Heusler InAu2Y (Fm-3m), gap: HSE06 | an index that was given by hand (remark: with an index that was given by hand) | best focus (BF) difference between two pitches on the photomask: 12.1 nm | thickness needed to block 193 nm light to OD 3: 50 nm | image contrast of the mask's dense lines: 92.4 % | Re(ñ) of the film at 193 nm: 1.15 | k_film(193 nm): 2.23
MoFeLaCaO6 (P21) | r2SCAN+U | shear modulus of elasticity: 75 GPa | Young's modulus: 197 GPa
GaHo3O6 (Cmc21) | r2SCANh (remark: 4f moments left out) | total magnetic moment per atom: 0.0 μB/atom
Ga4GeSb2Te (I-42m) | AMSET without the carriers' screening of phonons (r2SCAN's bands fitted to HSE06's, with spin-orbit coupling) | AMSET thermopower at 600 K for 10¹⁹ cm⁻³ hole doping: 319 μV/K | hole POP scattering rate at 600 K (undoped crystal): 19.9 per ps | relative contribution of polar optical phonons to hole scattering in the pure crystal at 600 K: 80 % | σ (p = 10¹⁹ cm⁻³, 600 K, AMSET): 216 S/cm
SnRuMg2 (P63/mmc) | DFT-r2SCAN | mean atomic volume: 19 Å³ per atom
(110)-oriented Nb2Sr3O7 surface (I4/mmm) | DFT-r2SCAN | work function Φ: 2.5 eV
AlTa3B8 (P6/mmm) | r2SCAN, from the optical spectrum | Drude plasma frequency: 5.99 eV
IrCdF6 (R-3) | DFT-r2SCAN (remark: the magnetic order is undecided) | largest site-resolved magnetic moment: 0.52 Bohr magnetons | μ_0M_s: 0.10 T | energy of the lowest non-ferromagnetic order relative to the ferromagnetic state: 0.0 meV per magnetic atom